Compound; Space group; Case; Theory; Remark; Result
zinc-blende AlAs; F-43m; Be on Al's site; HSE06; -; "minimum Be–As interatomic distance in charge state -1 2.31 angstrom; off-center displacement of Be (charge state -1) 0.04 angstrom"
Pt(110) surface carrying 6.9 adsorbed chlorine atoms per nm², with no termination before adsorption; -; reaction 1/2 Cl2(g) → Cl(surface), A = 0.87 nm² per surface cell; RPBE//r2SCAN+rVV10; "r2SCAN+rVV10 missed its lab check; its electronic state is in doubt; r2SCAN+rVV10's magnetism here may be an artefact"; "mean energy change of the reaction on going from zero to this coverage -1.31 eV; average ΔE of reaction over the coverage range from 4.6 per nm² to the present coverage -0.80 eV"
RuAl; Pm3̄m, #221; freestanding 3.01-nm-thick (111)-oriented thin film, conduction along [101̄] at 300 K, decomposed by atomic-sphere projection, 35 layers of atoms, each face ending in aluminum; r2SCAN; -; "proportion of the total ballistic conductance G_bal in atomic plane 31 from the top (a plane of aluminum) 0.2 %; proportion of the total ballistic conductance G_bal in atomic plane 32 from the top (a plane of ruthenium) 4.6 %; proportion of the total ballistic conductance G_bal in atomic plane 33 from the top (a plane of aluminum) 0.2 %; proportion of the total ballistic conductance G_bal in atomic plane 34 from the top (a plane of ruthenium) 6.5 %; proportion of the total ballistic conductance G_bal in atomic plane 35 from the top (a plane of aluminum) 0.7 %"
H-covered Ge(110) with one adatom bound to each topmost Ge; -; etch step (*Ge)(*GeH)2GeH + H(g) → (*GeH)2GeH2 + *Ge• (H• breaking the Ge-Ge back bond), 1.36 nm² slab model; HSE06-D3(BJ)//r2SCAN+rVV10; its k-points omit Γ, so the gap may be too wide; "calculated band gap of the thin slab before the reaction step, including surface states 2.47 eV; slab HOMO energy vs. vacuum before the reaction step -5.14 eV; slab LUMO energy vs. vacuum before the reaction step -2.67 eV; calculated thin-slab band gap including surface states with the products adsorbed 1.18 eV"
cubic GaAs; -; vacancy-hydrogen pair (V(Ga)–Hᵢ), charge 0, spin 1, about Cs symmetry, nucleus: As with 4 Ga at 2.45 to 2.48 Å, 4.08 Å from the atom with the most spin, mean of 2 alike; r2SCAN on HSE06 geometries; the ground state is unsure; "eQV_zz/h at the ⁷⁵As nucleus 13.2 MHz; ∫(ρ↑ − ρ↓) dV over the atom's Voronoi cell 0.045 electrons"
AlN(0001) with 75% NH₂ and 25% NH₃ on the top-layer Al sites; -; "Cl atom (bonded to Zr; accepting an H bond from N; one of 4 alike) of intact adsorbed ZrCl4, coverage 1.00 × 10¹⁴ cm⁻²"; HSE06 ΔSCF on r2SCAN+rVV10 geometries; "not checked against measurements; the slab has an unscreened polarization field"; Cl 2p3/2 core-level shift with respect to Zr-bound Cl in gaseous ZrCl₄ -4.54 eV
isolated slab with 4 metal-atom layers built from bulk ferroelectric Pca21 ZrO₂ in the (001) orientation; -; polar axis ∥ c, bare, relaxed in-plane cell, as-cut areas, +/− faces defined by as-cut P; HSE06 on r2SCAN+rVV10 geometries; "not checked against measurements; the film left that phase as it relaxed, and what it became depends on the search; the k-mesh can miss a band edge"; "ionization potential (IP) on the positive-polarization side 9.13 eV; ionisation energy at the polarisation's negative face 9.13 eV; electron affinity (EA) on the face with positive polarisation charge 3.28 eV; Eea (negatively polarised face) 3.28 eV; calculated band gap Eg (counting any surface states) 5.85 eV"
Al₂O₃ cluster model Al(OH)₂(H₂O)-OAl(OH)₂(H₂O) in the intermediate state of its Al–O bond-breaking reaction with NH₃ in water; -; "3 further explicit waters, etchant at 1 mol/L, a path on which the metal first binds the new group; at this point: with the bond whole and a new group other than water on the metal"; B3LYP-D4/C-PCM; -; "Al–O_LG distance (LG: leaving group) 1.943 angstrom; Al–N distance to the incoming group 2.041 angstrom; bond angle between the newly attached and departing groups 175 degrees"